Calculated properties

## MgNi$_2$Sn [Fm$\bar{3}$m]
DFT-LDA results
bulk modulus: 145 GPa

## Al$_2$AsSb [R3m]
PET-OMAD-S (machine-learned potential) results
bulk modulus: 57 GPa

## CuAl4 [R-3m]
EAM (force field) results
bulk modulus: 86 GPa

## Ga$_2$AlSb$_3$ [P3m1]
SevenNet-l3i5 (machine-learned potential) results
bulk modulus: 31 GPa